DFT results

Task: estimate the r²SCAN + T-matrix and Boltzmann transport result for a vacancy on N's site in wurtzite AlN (space group P63mc) (charge +1, no free-carrier scattering, 1e20 defects/cm³) (remark: this method missed its lab check on dopants that give free carriers; the defect's scattering is probably a little low; a lower structure may have been missed; this charge state may not be the stable one).
Answer: in-plane (⊥ c) lattice thermal conductivity at 300 K 190 W/(m K) and lattice contribution to the thermal conductivity in the c direction at 300 K 173 W/(m K)